Simulation summary

H/Si0.5Ge0.5(100)-(2×1) (two H per dimer, one on each atom), reaction MoCl5 → MoCl4* + Cl* (opening one of the surface's Si-Ge bonds), cell footprint 1.22 nm² / optB88-vdW//r2SCAN+rVV10 (remark: not checked against measurements; one random arrangement of the alloy; other bonds change too) / ΔEr for forming the adsorbed products from the non-interacting reactants, with the surface annealed -1.15 eV
bare TiN(100), reaction GaMe3 → GaMe2* + Me* (GaMe3 = trimethylgallium) at a full inhibitor layer of aniline (bound by aniline → C6H6N* + ½ H2; 4.5 per nm²), 1.78 nm² cell / rev-vdW-DF2//r2SCAN+rVV10 (remark: not checked against measurements) / ΔE_rxn (separated reactants → adsorbed products) 1.52 eV
model ruthenium native oxide, disordered RuO2 on Ru(0001), OH density 3.8 per nm², reaction [C4H10O3P]H* + Ru(EtCp)2 → [C4H10O3P]Ru(EtCp)* + EtCpH (Ru(EtCp)2 = bis(ethylcyclopentadienyl)ruthenium) at a full inhibitor layer of butylphosphonic acid (bound by BuPO3H2 + OH* → PC4H10O3* + H2O; 3.8 per nm²), cell footprint 1.57 nm² / optB88-vdW//r2SCAN+rVV10 (remark: not checked against measurements; a spectator ligand has slipped on or left its metal; its electronic state is in doubt; one patch of a glass that a learned potential made) / ΔE_rxn (separated reactants → adsorbed products) 1.35 eV
amorphous Al2O3 surface with an OH density of 7.2 nm⁻² and chemisorbed O-Ru(C6H6)(chd·H)* formed when Ru(C6H6)(chd) reacts at O-H* with H transferred to the chd ligand, reaction Ru(C6H6)(chd·H)* + H2 → Ru(chd·H)(H2)* + C6H6 (with the co-reactant's H-H bond parted), cell footprint 1.11 nm² / r2SCAN+rVV10 (remark: not checked against measurements; one patch of a glass that a learned potential made; the slab has a lower form) / energy of the separated products relative to the separated reactants 0.62 eV
β-Si3N4(0001) with 6.0 Si-H and 6.0 NH per nm², reaction Si-H* + HfCp(NMe2)3 → Si-Hf(C5H5)(NMe2)2* + HNMe2 (HfCp(NMe2)3 = (cyclopentadienyl)tris(dimethylamido)hafnium), 1.50 nm² cell / rev-vdW-DF2//r2SCAN+rVV10 (remark: not checked against measurements) / energy of the separated products relative to the separated reactants 0.86 eV
clean Ru(0001), reaction [C6H17N2Si]* + HfCp2Me2 → Me* + [C6H17N2Si]Hf(C5H5)2Me* (HfCp2Me2 = bis(cyclopentadienyl)dimethylhafnium) at a full inhibitor layer of bis(dimethylamino)dimethylsilane (bound by SiMe2(NMe2)2 → SiC6H17N2* + ½ H2; 1.9 per nm²), less one molecule per cell,, cell footprint 1.57 nm² / optB88-vdW//r2SCAN+rVV10 (remark: not checked against measurements) / ΔE_rxn (separated reactants → adsorbed products) 0.27 eV
amorphous HfO2 with 6.7 OH per nm², reaction Si(nPr)Cl3 → Si(nPr)Cl2* + Cl* (Si(nPr)Cl3 = trichloro(propyl)silane), 1.19 nm² cell / rev-vdW-DF2//r2SCAN+rVV10 (remark: not checked against measurements; one patch of a glass that a learned potential made; other bonds change too) / ΔE_rxn (separated reactants → adsorbed products) -1.38 eV
amorphous MoO3 with 4.1 OH per nm² (a model of molybdenum's native oxide), carrying the product of O-H* + Ru(acac)2(CO)2 → O-Ru(acac)(CO)2* + Hacac, reaction Ru(acac)(CO)2* + H2 → RuH(CO)2* + Hacac, cell footprint 1.46 nm² / r2SCAN+rVV10 (remark: not checked against measurements; one patch of a glass that a learned potential made; the precursor's own reaction is doubtful) / ΔE_rxn (separated reactants → adsorbed products) -0.32 eV / energy of the separated products relative to the separated reactants 0.94 eV / product desorption energy 1.26 eV
non-crystalline SiO2 with 4.1 surface OH groups per square nanometer, reaction O-H* + Mo(MeCp)(CO)2(NO) → O-Mo(CO)2(NO)* + MeCpH (Mo(MeCp)(CO)2(NO) = dicarbonyl(methylcyclopentadienyl)(nitrosyl)molybdenum) at a full inhibitor layer of bis(dimethylamino)dimethylsilane (bound by SiMe2(NMe2)2 + H* → SiC4H12N* + C2H7N; 2.1 per nm²), cell footprint 1.45 nm² / ωB97M-V//r2SCAN+rVV10 (remark: not checked against measurements; one patch of a glass that a learned potential made; the slab has a lower form) / ΔE_rxn (separated reactants → adsorbed products) -0.07 eV / energy of the separated products relative to the separated reactants 0.70 eV
clean Cu(100), reaction MoCl5 → MoCl4* + Cl*, cell footprint 1.01 nm² / r2SCAN+rVV10 (remark: not checked against measurements) / ΔE_rxn (separated reactants → adsorbed products) -4.84 eV
Ge(100)-(2×1), with one H on each dimer atom, reaction MoCl5 → MoCl4* + Cl*, 1.28 nm² cell / rev-vdW-DF2//r2SCAN+rVV10 (remark: not checked against measurements) / ΔEr for forming the adsorbed products from the non-interacting reactants, with the surface annealed -0.88 eV
Si(100)-(2×1), with one H on each dimer atom, reaction NiCp2 → NiC10H10* (in which the surface's Si-Si bond parts; NiCp2 = bis(cyclopentadienyl)nickel), 1.18 nm² cell / HSE06-D3(BJ)//r2SCAN+rVV10 (remark: not checked against measurements) / ΔE_rxn (separated reactants → adsorbed products) -0.52 eV
distorted cubic TaN(100), bare, reaction Si(nPr)(OMe)3 → C6H15O3Si* + H* (by C-H scission, with the H going to the surface's N; Si(nPr)(OMe)3 = trimethoxy(propyl)silane), cell footprint 1.54 nm² / rev-vdW-DF2//r2SCAN+rVV10 (remark: not checked against measurements; a structure isn't fully relaxed; its electronic state is in doubt; the ideal slab's distortion is peculiar to this cell) / ΔE_rxn (separated reactants → adsorbed products) -2.20 eV
clean Mo(110), reaction MoF6 → MoF5* + F* at a full inhibitor layer of 3-hexyne (bound by hexyne → C6H9* + ½ H2; 3.3 per nm²), cell footprint 1.54 nm² / r2SCAN+rVV10 (remark: not checked against measurements) / ΔE_rxn (separated reactants → adsorbed products) -2.46 eV
wurtzite CoO(0001) with 5.7 bridging OH per nm² (a model of native cobalt oxide), reaction Mo(cht)(CO)3 → Mo(cht)(CO)2* + CO (Mo(cht)(CO)3 = tricarbonyl(cycloheptatriene)molybdenum), cell footprint 1.40 nm² / optB88-vdW//r2SCAN+rVV10 (remark: not checked against measurements; this method nearly closes the oxide's gap) / ΔE_rxn (separated reactants → adsorbed products) -0.74 eV / energy of the separated products relative to the separated reactants 0.32 eV / ΔE, separated reactants → separated products, annealed surface -0.08 eV / product desorption energy 1.06 eV
clean W(110), reaction HfI4 → HfI3* + I* at a full inhibitor layer of butanethiol (bound by BuSH → C4H9S* + ½ H2; 6.1 per nm²), less one molecule per cell,, cell footprint 1.48 nm² / rev-vdW-DF2//r2SCAN+rVV10 (remark: not checked against measurements; the inhibitors move aside, over an unknown barrier; the reference layer relaxed to a lower form) / ΔE_rxn (separated reactants → adsorbed products) 0.49 eV